{"compound": "tetragonal silicon disulfide", "space_group": "I-42d", "method": "PBEsol0", "calculated E_g^dir [eV]": 4.471}
{"compound": "hexagonal TiO2 (titanium dioxide)", "space_group": "P6_222", "lab value": "TiO2 (anatase, I41/amd): smallest direct gap 3.5 eV", "method": "GLLB-SC", "calculated E_g^dir [eV]": 5.802}
{"compound": "hexagonal Mn2AsP2", "space_group": "P6_3/mmc", "system": "at the lattice parameters of Mn2SbP2", "method": "rev-vdW-DF2", "total magnetic moment per atom [μ_B/atom]": 0.79}
{"compound": "tetragonal HfGeO4 (hafnium germanate)", "space_group": "P-42_1m", "method": "PBE", "formation energy per atom [eV atom⁻¹]": -2.50}
{"compound": "Ga5AlP3As3", "space_group": "Pmm2", "method": "PET-OMat-S (machine-learned potential)", "remark": "without LO-TO splitting", "top zone-centre optical mode [cm⁻¹]": 386}
{"compound": "InPbTe", "space_group": "R-3m", "system": "at 6 GPa", "method": "rev-vdW-DF2", "(V − V_0)/V_0 [%]": -16.16}
{"compound": "tetragonal ordered KCl0.5Br0.5", "space_group": "P4mm", "method": "HSEsol", "calculated E_g^dir [eV]": 5.306}
{"compound": "cubic KYHf2O6", "space_group": "Fm-3m", "method": "r2SCAN", "remark": "doubtful", "direction-averaged hole mass m_h (harmonic mean) [m0]": 1.285}
{"compound": "Li2Sn", "space_group": "Fm-3m", "method": "PBEsol", "remark": "without LO-TO splitting", "top zone-centre optical mode [cm⁻¹]": 286}
{"compound": "trigonal ordered Cd0.25Zn0.75S", "space_group": "P3m1", "system": "uniaxial strain ∥ [1-100]: +2.4%, transverse dimensions constant", "method": "r2SCAN", "direction-averaged hole mass m_h (harmonic mean) [m0]": 0.538, "strain-induced change in total energy [meV per atom]": 4.068, "uniaxial tensile stress (negative in compression) [GPa]": 2.555}
{"compound": "tetragonal SrSbSe2F", "space_group": "P4/nmm", "system": "+2.4% biaxial strain parallel to (001)", "method": "PBE+D3(BJ)", "strain perpendicular to the (001) plane [%]": -2.208}
{"compound": "trigonal MgCdZn2O4", "space_group": "P3m1", "system": "P3m1 ordering, 30% unlike pairs", "method": "PBEsol", "mass per unit volume [g/cm³]": 5.345, "average nearest-neighbor distance [angstrom]": 1.991, "a-axis length [angstrom]": 3.312, "cell length c [angstrom]": 21.68}